As vacancy near the heterointerface of In₀.₅Al₀.₅As grown pseudomorphically on In₀.₅Ga₀.₅As(001), 9.5 Å from interface 2 on the In₀.₅Ga₀.₅As side, at a site with 2 Ga and 2 In nearest neighbours; HSE (remark: one site in one model; one charge is only metastable; this method missed its lab check); vertical charge transition level above the In₀.₅Ga₀.₅As VBM (charge +1 → 0) 1.21 eV; E_rel (q: +1 → 0, after the vertical transition) 0.43 eV; vertical charge transition level above the In₀.₅Ga₀.₅As VBM (charge 0 → +1) 0.37 eV; E_rel (q: 0 → +1, after the vertical transition) 0.41 eV; configuration coordinate displacement ΔQ for the +1/0 transition 6.0 amu^½ Å
an As vacancy near the interface of Al2O3 on cation-terminated In0.5Ga0.5As(001), 7.9 Å into the In0.5Ga0.5As from interface 1, the upper cation-terminated (001) face of In0.5Ga0.5As against Al2O3, at a site bonded to 2 Ga + 2 In; HSE (remark: one site in one model; one charge is only metastable; not converged with the cell's size; this method missed its lab check; includes rebonding); vertical charge transition level above the In₀.₅Ga₀.₅As VBM (charge 0 → -1) 1.10 eV; E_rel (q: 0 → -1, after the vertical transition) 0.43 eV; vertical charge transition level above the In₀.₅Ga₀.₅As VBM (charge -1 → 0) 0.35 eV; E_rel (q: -1 → 0, after the vertical transition) 0.33 eV; configuration coordinate displacement ΔQ for the 0/-1 transition 8.2 amu^½ Å